{"formula": "CdGa2SiP4", "sg": "#121", "case": "temperature: 300", "xc": "HSE06", "maximum directional lattice thermal conductivity κ_lat at T = 300 K (BTE with HSE06 force constants) [W/(m K)]": 26.55, "average lattice thermal conductivity without isotope scattering at 300 K from the Boltzmann transport equation using HSE06 [W/(m K)]": 26.00, "4ph share of the total scattering rate of heat-carrying phonons at 300 K (HSE06 phonon BTE) [%]": 7.6, "κ-weighted median phonon MFP (HSE06, BTE, 300 K) [nm]": 522.9, "a-axis lattice thermal conductivity at 300 K (BTE, HSE06) [W/(m K)]": 26.55, "HSE06-BTE κl ∥ b at 300 K [W/(m K)]": 26.55}
{"formula": "SiB4O8", "sg": "#5", "case": "temperature: 300", "xc": "HSE06", "maximum directional lattice thermal conductivity κ_lat at T = 300 K (BTE with HSE06 force constants) [W/(m K)]": 81.39, "average lattice thermal conductivity without isotope scattering at 300 K from the Boltzmann transport equation using HSE06 [W/(m K)]": 63.10, "4ph share of the total scattering rate of heat-carrying phonons at 300 K (HSE06 phonon BTE) [%]": 5.2, "κ-weighted median phonon MFP (HSE06, BTE, 300 K) [nm]": 208.7, "a-axis lattice thermal conductivity at 300 K (BTE, HSE06) [W/(m K)]": 79.98, "HSE06-BTE κl ∥ b at 300 K [W/(m K)]": 56.03}
{"formula": "4H-SiC", "case": "temperature: 300", "xc": "HSE06", "maximum directional lattice thermal conductivity κ_lat at T = 300 K (BTE with HSE06 force constants) [W/(m K)]": 468.62, "average lattice thermal conductivity without isotope scattering at 300 K from the Boltzmann transport equation using HSE06 [W/(m K)]": 495.67, "4ph share of the total scattering rate of heat-carrying phonons at 300 K (HSE06 phonon BTE) [%]": 1.1, "κ-weighted median phonon MFP (HSE06, BTE, 300 K) [nm]": 821.9, "a-axis lattice thermal conductivity at 300 K (BTE, HSE06) [W/(m K)]": 468.62, "HSE06-BTE κl ∥ b at 300 K [W/(m K)]": 468.62, "observed": "thermal conductivity 4.8 W/(cm K) (4H, single crystal, 5e+15 carriers per cm³, in the basal plane, 298 K, n-type, steady-state temperature difference)"}
{"formula": "Sc3TaS7", "sg": "#148", "case": "temperature: 300", "xc": "HSE06", "maximum directional lattice thermal conductivity κ_lat at T = 300 K (BTE with HSE06 force constants) [W/(m K)]": 2.26, "average lattice thermal conductivity without isotope scattering at 300 K from the Boltzmann transport equation using HSE06 [W/(m K)]": 2.08, "4ph share of the total scattering rate of heat-carrying phonons at 300 K (HSE06 phonon BTE) [%]": 7.0, "κ-weighted median phonon MFP (HSE06, BTE, 300 K) [nm]": 55.3, "a-axis lattice thermal conductivity at 300 K (BTE, HSE06) [W/(m K)]": 2.26, "HSE06-BTE κl ∥ b at 300 K [W/(m K)]": 2.26}
{"formula": "Si2O3Br2", "sg": "#146", "case": "temperature: 300", "xc": "HSE06", "maximum directional lattice thermal conductivity κ_lat at T = 300 K (BTE with HSE06 force constants) [W/(m K)]": 1.05, "average lattice thermal conductivity without isotope scattering at 300 K from the Boltzmann transport equation using HSE06 [W/(m K)]": 0.98, "4ph share of the total scattering rate of heat-carrying phonons at 300 K (HSE06 phonon BTE) [%]": 22.2, "κ-weighted median phonon MFP (HSE06, BTE, 300 K) [nm]": 2.7, "a-axis lattice thermal conductivity at 300 K (BTE, HSE06) [W/(m K)]": 1.05, "HSE06-BTE κl ∥ b at 300 K [W/(m K)]": 1.05}
{"formula": "CaMg2P2", "sg": "#164", "case": "temperature: 300", "xc": "HSE06", "maximum directional lattice thermal conductivity κ_lat at T = 300 K (BTE with HSE06 force constants) [W/(m K)]": 8.40, "average lattice thermal conductivity without isotope scattering at 300 K from the Boltzmann transport equation using HSE06 [W/(m K)]": 8.25, "4ph share of the total scattering rate of heat-carrying phonons at 300 K (HSE06 phonon BTE) [%]": 5.5, "κ-weighted median phonon MFP (HSE06, BTE, 300 K) [nm]": 28.9, "a-axis lattice thermal conductivity at 300 K (BTE, HSE06) [W/(m K)]": 8.40, "HSE06-BTE κl ∥ b at 300 K [W/(m K)]": 8.40}
{"formula": "YTa3O6", "sg": "P-62m", "case": "temperature: 300", "xc": "HSE06", "maximum directional lattice thermal conductivity κ_lat at T = 300 K (BTE with HSE06 force constants) [W/(m K)]": 49.82, "average lattice thermal conductivity without isotope scattering at 300 K from the Boltzmann transport equation using HSE06 [W/(m K)]": 37.90, "4ph share of the total scattering rate of heat-carrying phonons at 300 K (HSE06 phonon BTE) [%]": 3.7, "κ-weighted median phonon MFP (HSE06, BTE, 300 K) [nm]": 88.5, "a-axis lattice thermal conductivity at 300 K (BTE, HSE06) [W/(m K)]": 49.82, "HSE06-BTE κl ∥ b at 300 K [W/(m K)]": 49.82}
{"formula": "Ba3Lu2In2O9", "sg": "#146", "case": "temperature: 300", "xc": "HSE06", "maximum directional lattice thermal conductivity κ_lat at T = 300 K (BTE with HSE06 force constants) [W/(m K)]": 1.95, "average lattice thermal conductivity without isotope scattering at 300 K from the Boltzmann transport equation using HSE06 [W/(m K)]": 1.85, "4ph share of the total scattering rate of heat-carrying phonons at 300 K (HSE06 phonon BTE) [%]": 13.1, "κ-weighted median phonon MFP (HSE06, BTE, 300 K) [nm]": 27.0, "a-axis lattice thermal conductivity at 300 K (BTE, HSE06) [W/(m K)]": 1.95, "HSE06-BTE κl ∥ b at 300 K [W/(m K)]": 1.95}
{"formula": "CuIn2PS2", "sg": "#119", "case": "temperature: 300", "xc": "HSE06", "maximum directional lattice thermal conductivity κ_lat at T = 300 K (BTE with HSE06 force constants) [W/(m K)]": 8.94, "average lattice thermal conductivity without isotope scattering at 300 K from the Boltzmann transport equation using HSE06 [W/(m K)]": 8.43, "HSE06 four-phonon scattering fraction for heat-carrying modes at 300 K [%]": 20, "κ-weighted median phonon MFP (HSE06, BTE, 300 K) [nm]": 233.1, "a-axis lattice thermal conductivity at 300 K (BTE, HSE06) [W/(m K)]": 8.94, "HSE06-BTE κl ∥ b at 300 K [W/(m K)]": 8.94}
{"formula": "CrVO2(OH)2", "sg": "#12", "case": "temperature: 300", "xc": "HSE06+D3", "remark": "without scattering by spins", "maximum directional lattice thermal conductivity κ_lat at T = 300 K (BTE with HSE06 force constants) [W/(m K)]": 86.64, "average lattice thermal conductivity without isotope scattering at 300 K from the Boltzmann transport equation using HSE06 [W/(m K)]": 67.59, "a-axis lattice thermal conductivity at 300 K (BTE, HSE06) [W/(m K)]": 35.66, "HSE06-BTE κl ∥ b at 300 K [W/(m K)]": 86.64, "component of the lattice thermal conductivity tensor along c at 300 K (DFT-HSE06, BTE) [W/(m K)]": 79.28}
{"formula": "zinc-blende BeSe", "sg": "F-43m", "case": "temperature: 300", "xc": "HSE06", "maximum directional lattice thermal conductivity κ_lat at T = 300 K (BTE with HSE06 force constants) [W/(m K)]": 109.42, "average lattice thermal conductivity without isotope scattering at 300 K from the Boltzmann transport equation using HSE06 [W/(m K)]": 279.07, "4ph share of the total scattering rate of heat-carrying phonons at 300 K (HSE06 phonon BTE) [%]": 7.9, "κ-weighted median phonon MFP (HSE06, BTE, 300 K) [nm]": 138.6, "a-axis lattice thermal conductivity at 300 K (BTE, HSE06) [W/(m K)]": 109.42, "HSE06-BTE κl ∥ b at 300 K [W/(m K)]": 109.42}
{"formula": "AlWO4", "sg": "#12", "case": "temperature: 300", "xc": "HSE06", "maximum directional lattice thermal conductivity κ_lat at T = 300 K (BTE with HSE06 force constants) [W/(m K)]": 47.20, "average lattice thermal conductivity without isotope scattering at 300 K from the Boltzmann transport equation using HSE06 [W/(m K)]": 33.76, "4ph share of the total scattering rate of heat-carrying phonons at 300 K (HSE06 phonon BTE) [%]": 2.5, "κ-weighted median phonon MFP (HSE06, BTE, 300 K) [nm]": 74.6, "a-axis lattice thermal conductivity at 300 K (BTE, HSE06) [W/(m K)]": 25.54, "HSE06-BTE κl ∥ b at 300 K [W/(m K)]": 47.20}